Simulation summary

When ZrTiSi (P4/nmm, no. 129) is calculated with PET-OMat-S (machine-learned potential), the VRH shear modulus G is 54.89 GPa, the VRH-averaged elastic modulus E is 143.3 GPa, the c11 is 156.6 GPa, the c12 is 118.8 GPa, the c13 is 78.13 GPa and the c33 is 248.1 GPa.
When Mg4ZnO5 (Immm, no. 71) is calculated with PET-OMat-S (machine-learned potential), the VRH shear modulus G is 102.6 GPa, the VRH-averaged elastic modulus E is 251.7 GPa, the Poisson's ratio (Hill) is 0.226, the longitudinal wave velocity of the polycrystalline aggregate is 8.378 km/s, the polycrystalline shear wave velocity is 4.985 km/s and the Θ_D (elastic) is 769.0 K.